Simulation summary

β-SiC, vacancy–H complex (Vac_Si–H_i), 3C polytype, charge -1, spin 1, about C3v symmetry, nucleus: C with 4 Si at 1.87 to 1.91 Å, 2.97 Å from the atom with the most spin, mean of 3 alike
functional: r²SCAN on HSE06 geometries
net spin on the atom (in its Voronoi cell): 0.025 electrons

amorphous SiO2 with 4.1 Si-CH3 groups/nm², C atom (in a molecule with no bond to the surface; bonded to 2 H and 2 C) of intact adsorbed Si(nPr)(OMe)3, areal coverage of 0.69 per square nanometer
functional: HSE06 ΔSCF on r²SCAN+rVV10 geometries
remark: not checked against measurements; one small patch, and a learned potential made the glass
core-level C 1s binding-energy shift (relative to C bonded to 2 H and 2 C in gaseous Si(nPr)(OMe)3): -0.98 eV

a shorted capacitor of polar (Pca21) Hf0.5Zr0.5O2 (001) between Ru(0001) electrodes, 8 cation planes thick, ordered alloy, hcp Ru strained to fit the film, abrupt single-domain model, polarization counted from cubic fluorite
functional: TASK on r²SCAN+rVV10 geometries
remark: the same calculation in HSE06 missed its lab check; the electrode is strained by up to 5.9%
electron barrier (interface that the polarization points away from): 2.48 eV
electron barrier (interface that the polarization points toward): 2.75 eV
hole barrier (interface that the polarization points away from): 2.87 eV
hole barrier (interface that the polarization points toward): 2.60 eV

the reaction MoCpN(CO)2* → MoN(CO)2* + (Cp)* on Mo(110)
functional: RPBE//rev-vdW-DF2
remark: this method puts whole depositions too far uphill
reaction energy (each species adsorbed separately): 0.95 eV

Re [P63/mmc], S on Re's site at the I2 stacking fault on (0001)
functional: RPBE on r²SCAN geometries
remark: not checked against measurements; the reference site may not be converged; a lower structure may be missing
segregation energy (on the site nearest the fault plane, negative if bound): 0.218 eV
segregation energy (on the lowest site near the fault, negative if bound): -0.097 eV

bare W(110), reaction WCl5 → WCl4* + Cl* at a full inhibitor layer of bis(dimethylamino)dimethylsilane (bound by SiMe2(NMe2)2 → SiC4H12N* + C2H6N*; 1.3 per nm²), less one molecule per cell,, 1.48 nm² cell
functional: rev-vdW-DF2//r²SCAN+rVV10
remark: not checked against measurements; other bonds change too
reaction energy (from the separated reactants to the adsorbed products): -6.93 eV

c-Si, Ga–Fe complex (Ga_Si–Fe_i), charge 0, spin 3/2, about C3v symmetry, nucleus: Fe with 9 Si at 2.44 to 2.80 Å and 1 Ga at 2.49 Å, part of the defect and with the most spin
functional: DD-PBE0 on HSE06 geometries
remark: transition-metal guests' couplings missed their lab check; the orbital term is left out, and may be large
isotropic ⁵⁷Fe hyperfine coupling a: -12.9 MHz
axial ⁵⁷Fe hyperfine coupling b (A∥ = a + 2b): 3.20 MHz

SiO2 on fully strained Si0.75Ge0.25(110) (a_∥ = a_Si), Si dangling bond (backed by three Si, a centre of the Pb family) near the interface, 0.7 Å into the Si0.75Ge0.25 from interface 2, total charge +1, reaction: Si-H + H in a bond of the channel → bare Si + H2
functional: HISS + transition-state theory with a kT/h prefactor
remark: one path at one site in one model; the H2 is bound to the site; an end point may not be fully relaxed; the same calculation in HSE06 missed its lab check
log10 of the zero-point-corrected forward rate per second (at 125 °C): 1.1
log10 of the zero-point-corrected forward rate per second (at 400 °C): 6.1
log10 of the zero-point-corrected reverse rate per second (at 125 °C): 4.1
log10 of the zero-point-corrected reverse rate per second (at 400 °C): 7.9

amorphous HfO2 with 6.7 OH per 100 Å² of surface, tetrakis(dimethylamido)hafnium adsorbed on a full inhibitor layer of methanesulfonic acid (bound by MeSO3H + OH* → CH3SO3* + H2O; 4.2 per nm²), less one molecule per cell,, lateral cell area: 1.19 nm²
functional: r²SCAN+rVV10
remark: not checked against measurements; one patch of a glass that a learned potential made; the reference layer relaxed to a lower form
molecular adsorption energy (negative if bound): -0.90 eV

dissociation of BOC(CH3)(CHC(CH3)(O))* into acac* and B* on Ir(111), acac: acetylacetonate
functional: r²SCAN+rVV10//rev-vdW-DF2
remark: the same calculation in rev-vdW-DF2 missed its lab check
activation barrier from the adsorbed reactant: 1.75 eV

ligand-exchange channel of the gas-phase MoF6 + SiH3N(CH3)2 reaction leading to Mo(N(CH3)2)F5 + SiH3F
functional: ωB97M-V//ωB97X-D3(BJ)
remark: not checked against measurements
reaction enthalpy at 298 K: -88.8 kJ/mol
Gibbs energy of reaction at 100 °C and 1 bar: -94.6 kJ/mol
Gibbs energy of reaction at 200 °C and 1 bar: -95.0 kJ/mol
Gibbs energy of reaction at 300 °C and 1 bar: -95.3 kJ/mol
Gibbs energy of reaction at 400 °C and 1 bar: -95.4 kJ/mol

TiN(111), with a full layer of O in the places of the next N, and H on one O in three, carrying the product of O-H* + MoCl5 → O-MoCl4* + HCl, reaction MoCl4* + H2 → MoHCl3* + HCl, 0.93 nm² cell, gas at 10 Pa
functional: transition-state theory on rev-vdW-DF2//r²SCAN+rVV10
remark: not checked against measurements; a higher saddle may lie on the way; an unconfirmed saddle; from a constrained structure, not a true saddle; the precursor's own reaction is doubtful
log10 of the net rate per site in s⁻¹, ignoring competing reactions (150 °C): -9.0
log10 of the net rate per site in s⁻¹, ignoring competing reactions (250 °C): -6.7
log10 of the net rate per site in s⁻¹, ignoring competing reactions (350 °C): -5.1
log10 of the net rate per site in s⁻¹, ignoring competing reactions (450 °C): -4.0

AlBrCl3 adspecies on the Al termination of Al3Ta(110)
functional: r²SCAN+rVV10//rev-vdW-DF2
remark: the same calculation in rev-vdW-DF2 missed its lab check
formation energy (against Al(s), HBr(g), HCl(g) and H2(g)): -7.06 eV

gaseous SiMe2(tBu), name: (tert-butyl)dimethylsilicon
functional: binary-encounter-Bethe (BEB) theory on Hartree-Fock orbitals with an ωB97M-V threshold
remark: not checked against measurements
total electron-impact ionization cross section at 8 eV: 0.241 Å²
total electron-impact ionization cross section at 10 eV: 0.672 Å²
total electron-impact ionization cross section at 12 eV: 1.22 Å²
total electron-impact ionization cross section at 15 eV: 2.79 Å²
total electron-impact ionization cross section at 20 eV: 7.34 Å²
total electron-impact ionization cross section at 30 eV: 13.9 Å²

amorphous In-Ga-Zn-O (In:Ga:Zn = 4:1:1), Ga atom (bonded to 5 O; 3.16 Å from the defect) at interstitial H (charge -1; as H on metal; nearest metals Zn at 1.6 Å, In at 1.8 Å, In at 3.0 Å, Ga at 3.2 Å and In at 3.2 Å)
functional: LAK on r²SCAN geometries
remark: such values missed their lab check; a learned potential made the glass; usually not the lowest form at this charge
quadrupole coupling C_Q of ⁷¹Ga: -18.4 MHz

COS adsorbed on Ru(0001) bearing a monolayer H overlayer in fcc hollows, molecular adsorption, coverage 0.99 nm⁻²
functional: r²SCAN+rVV10
remark: not checked against measurements; partly dissociated, with a bond stretched by over 18%; at best metastable, as a reacted form is lower in r2SCAN+rVV10
adsorption energy (negative if bound): -0.28 eV

VSi2 [P6222]
functional: PBEsol on rescaled r²SCAN geometries
remark: not checked against measurements
bulk ballistic conductance per area at 300 K (along [1-210]): 0.430 ×10¹⁵ S/m²

a-C:H with 36 at.% H (modeled as C96H54), one Ar atom, guest at the saddle point, in the migration bottleneck of one glass model, centred 1.6 Å from the nearest atom before gas insertion, tightest contact Ar to H 2.04 Å
functional: r²SCAN+rVV10
remark: the glass is a bond-switching model
Bader charge of Ar: -0.01 e
largest displacement of an atom of the glass: 0.79 Å
strain energy of the glass: 0.88 eV

anatase TiO2 with 1 Nd for Ti and 1 interstitial H in 8 formula units, lowest arrangement found, stress-free, space group P1, the ideal anatase cell's axes a ≤ b, single domain at 0 K and fixed strain
functional: DFT (LDA)
remark: the same calculation in r2SCAN+rVV10 missed its lab check; the cell is polar, so this may be a frozen ferroelectric's response
permittivity between fields of ±1 MV/cm (along a): 37.2
polarization induced by 1 MV/cm (along a, in the stiffer sense): 3.20 μC/cm²
energy density stored at 1 MV/cm (along a, in the stiffer sense): 1.58 J/cm³
polarization induced by 1 MV/cm (along a, in the softer sense): 3.22 μC/cm²
energy density stored at 1 MV/cm (along a, in the softer sense): 1.61 J/cm³

GeClI⁻ formation by electron attachment to gas-phase GeCl2I with loss of a neutral chlorine atom
functional: B2GP-PLYP-D3(BJ)//ωB97X-D3(BJ)
remark: not checked against measurements
thermochemical threshold energy at 0 K: 0.43 eV

am-InGaZnO4, O atom (bonded to 1 In, 1 Ga and 1 Zn; to 1 In, 1 Ga and 2 Zn without the defect; 3.67 Å from the defect) at an O vacancy (charge +2; the missing O was bonded to 1 In, 1 Ga and 1 Zn; nearest metals In at 2.2 Å, Ga at 2.4 Å, Zn at 2.7 Å, Zn at 2.8 Å and In at 3.2 Å)
functional: LAK on r²SCAN geometries
remark: such values missed their lab check; a learned potential made the glass
quadrupole coupling C_Q of ¹⁷O: 4.67 MHz

the gas-phase oxidative addition Ir(Me-amd)(CO)2 + NH3 → IrH(Me-amd)(NH2)(CO)2, Me-amd: N,N'-dimethylacetamidinate
functional: PW6B95-D3(BJ)//ωB97X-D3(BJ)
remark: the same calculation in ωB97M-V missed its lab check on transition metals' reaction enthalpies
reaction enthalpy at 298 K: 53.0 kJ/mol

NiSi [Pnma], free-standing 0.47 nm diameter [001] nanowire, 8 atoms per repeat, as Ni4Si4, 300 K, current along the wire
functional: PBEsol on rescaled r²SCAN geometries
remark: not checked against measurements
ballistic conductance: 2.06 G₀
ballistic conductance per cross-sectional area: 0.941 ×10¹⁵ S/m²
ratio to the bulk's ballistic conductance per area: 1.84
ratio to the bulk's conductivity (at the same constant relaxation time): 1.16
share of the ballistic conductance in the majority spin channel: 50 %

layered hexagonal (held flat) AlN with La on 8.33% of the cation sites, clamped to the wurtzite phase's (0001) plane at 0% biaxial strain, one quasi-random Al44La4N48 cell
functional: HSE06 on r²SCAN+rVV10 geometries
remark: this method missed its lab check
computed band gap (counting any defect levels): 3.72 eV